CaTi3Bi4 (P-3m1) | DFT-r2SCAN | ρ: 6.57 g/cm3 | signed distance to the hull of all other phases (positive above): 198 meV atom⁻¹ | E_coh per atom: 3.42 eV per atom | N(E_F): 0.47 per eV per atom
trigonal Se₂TeZn₃ (P3m1, No. 156) | r²SCAN+rVV10 | ρ: 5.49 g/cm3 | signed distance to the hull of all other phases (positive above): 27 meV atom⁻¹ | E_coh per atom: 2.86 eV per atom
cubic In₃₁RhSb₃₂ (P4̄3m, No. 215) | r²SCAN+rVV10 | ρ: 5.71 g/cm3 | signed distance to the hull of all other phases (positive above): 36 meV atom⁻¹ | E_coh per atom: 2.95 eV per atom | N(E_F): 0.11 per eV per atom
YNi2B2 (C2/c) | DFT-r2SCAN | ρ: 6.30 g/cm3 | signed distance to the hull of all other phases (positive above): -39 meV atom⁻¹ | E_coh per atom: 5.76 eV per atom | N(E_F): 0.44 per eV per atom
Sr2IrNbO6 (P21/c), no spin | DFT-r2SCAN | ρ: 7.33 g/cm3 | E_coh per atom: 6.04 eV per atom
triclinic Al₁₄O₃₃Sr₁₂ (P1, No. 1) | DFT-r2SCAN | ρ: 3.45 g/cm3 | signed distance to the hull of all other phases (positive above): 13 meV atom⁻¹ | E_coh per atom: 6.07 eV per atom
monoclinic Ca₂P₃Sr₂ (C2/m, No. 12) | r²SCAN+rVV10 | ρ: 3.04 g/cm3 | signed distance to the hull of all other phases (positive above): 62 meV atom⁻¹ | E_coh per atom: 3.98 eV per atom
rhombohedral Nb₄Ru (R3̄m, No. 166) | DFT-r2SCAN | ρ: 9.25 g/cm3 | signed distance to the hull of all other phases (positive above): 3 meV atom⁻¹ | E_coh per atom: 6.61 eV per atom | N(E_F): 0.53 per eV per atom
Ca2ZnGe2O7 (P-421m) | DFT-r2SCAN | ρ: 4.10 g/cm3 | signed distance to the hull of all other phases (positive above): 29 meV atom⁻¹ | E_coh per atom: 5.13 eV per atom
tetragonal Ca₂N₂Zn (I4/mmm, No. 139) | DFT-r2SCAN | ρ: 3.61 g/cm3 | signed distance to the hull of all other phases (positive above): -120 meV atom⁻¹ | E_coh per atom: 3.91 eV per atom
CuIn7Si4F24 (P-43m) | PBE0 | ρ: 3.89 g/cm3 | signed distance to the hull of all other phases (positive above): 66 meV atom⁻¹
orthorhombic As₃Ni₂Ti₄ (Amm2, No. 38) | DFT-r2SCAN | ρ: 6.85 g/cm3 | signed distance to the hull of all other phases (positive above): 23 meV atom⁻¹ | E_coh per atom: 4.93 eV per atom | N(E_F): 0.57 per eV per atom
orthorhombic Al₈GeO₁₄ (Pmc2₁, No. 26) | DFT-r2SCAN | ρ: 3.21 g/cm3 | signed distance to the hull of all other phases (positive above): 96 meV atom⁻¹ | E_coh per atom: 6.17 eV per atom
LaPdSb (P63/mmc) | DFT-r2SCAN | ρ: 7.95 g/cm3 | signed distance to the hull of all other phases (positive above): -95 meV atom⁻¹ | E_coh per atom: 4.79 eV per atom | N(E_F): 0.18 per eV per atom
cubic perovskite GeO₃Sr | DFT-r2SCAN | ρ: 6.29 g/cm3 | signed distance to the hull of all other phases (positive above): 84 meV atom⁻¹ | E_coh per atom: 5.28 eV per atom; vs experiment: GeO3Sr (triclinic, P-1): density 4.47 g/cm³ (direct density measurement)
CaSe3 (P-421m) | DFT-r2SCAN | ρ: 4.76 g/cm3 | signed distance to the hull of all other phases (positive above): 159 meV atom⁻¹ | E_coh per atom: 3.42 eV per atom
TiTeS (P3m1) | r²SCAN+rVV10 | ρ: 4.90 g/cm3 | signed distance to the hull of all other phases (positive above): 15 meV atom⁻¹ | E_coh per atom: 4.69 eV per atom | N(E_F): 0.33 per eV per atom
triclinic LaN₃O₃SrTa₂ (P1, No. 1) | DFT-r2SCAN | ρ: 8.52 g/cm3 | signed distance to the hull of all other phases (positive above): 44 meV atom⁻¹ | E_coh per atom: 6.87 eV per atom
rhombohedral NdNi₉U₂ (R3̄m, No. 166) | DFT-r2SCAN | ρ: 11.35 g/cm3 | signed distance to the hull of all other phases (positive above): -2 meV atom⁻¹ | N(E_F): 0.75 per eV per atom
orthorhombic NSbZr₃ (Cmcm, No. 63) | DFT-r2SCAN | ρ: 7.46 g/cm3 | signed distance to the hull of all other phases (positive above): 5 meV atom⁻¹ | E_coh per atom: 6.10 eV per atom | N(E_F): 0.40 per eV per atom
triclinic CoO₄₈Rh₈Sr₇Te₈ (P1, No. 1) | DFT-r2SCAN | ρ: 5.44 g/cm3 | signed distance to the hull of all other phases (positive above): 36 meV atom⁻¹ | E_coh per atom: 4.52 eV per atom
trigonal GaLa₇O₄₈Rb₂₄Sb₁₆ (P3̄m1, No. 164) | DFT-r2SCAN | ρ: 4.78 g/cm3 | signed distance to the hull of all other phases (positive above): 22 meV atom⁻¹ | E_coh per atom: 4.42 eV per atom
cubic BiNiSe (P2₁3, No. 198) | DFT-r2SCAN | ρ: 9.57 g/cm3 | signed distance to the hull of all other phases (positive above): 14 meV atom⁻¹ | E_coh per atom: 3.40 eV per atom | N(E_F): 0.46 per eV per atom
LaSnBi (Cmcm) | DFT-PBEsol | ρ: 8.60 g/cm3 | signed distance to the hull of all other phases (positive above): 2 meV atom⁻¹ | N(E_F): 0.41 per eV per atom
Sc7ZrMo12O48 (P1) | DFT-r2SCAN | ρ: 3.10 g/cm3 | signed distance to the hull of all other phases (positive above): 18 meV atom⁻¹ | E_coh per atom: 6.15 eV per atom | N(E_F): 0.22 per eV per atom
monoclinic SiTe₄Y₅ (C2/m, No. 12) | r²SCAN+rVV10 | ρ: 5.77 g/cm3 | signed distance to the hull of all other phases (positive above): 5 meV atom⁻¹ | E_coh per atom: 5.17 eV per atom | N(E_F): 0.39 per eV per atom
hexagonal Cs₆MgTe₄ (P6₃mc, No. 186) | r²SCAN+rVV10 | ρ: 4.09 g/cm3 | signed distance to the hull of all other phases (positive above): -12 meV atom⁻¹ | E_coh per atom: 2.78 eV per atom
monoclinic S₂SeZr₂ (C2/m, No. 12) | DFT-r2SCAN | ρ: 5.03 g/cm3 | signed distance to the hull of all other phases (positive above): 11 meV atom⁻¹ | E_coh per atom: 5.73 eV per atom | N(E_F): 0.47 per eV per atom
Pd8Sn2As (P4/mmm) | DFT-r2SCAN | ρ: 10.89 g/cm3 | signed distance to the hull of all other phases (positive above): -5 meV atom⁻¹ | E_coh per atom: 4.33 eV per atom | N(E_F): 0.41 per eV per atom
ZnIn2GeN4 (I-42m) | DFT-r2SCAN | ρ: 6.56 g/cm3 | signed distance to the hull of all other phases (positive above): 45 meV atom⁻¹ | E_coh per atom: 3.82 eV per atom
tetragonal CdP₂Si (I4̄2d, No. 122) | DFT-r2SCAN | ρ: 3.97 g/cm3 | signed distance to the hull of all other phases (positive above): -114 meV atom⁻¹ | E_coh per atom: 3.42 eV per atom; vs experiment: density 4 g/cm³ (chalcopyrite)
rhombohedral Ag₃GdTe₃ (R3̄, No. 148) | r²SCAN+rVV10 | ρ: 7.52 g/cm3 | signed distance to the hull of all other phases (positive above): 1 meV atom⁻¹ | E_coh per atom: 3.68 eV per atom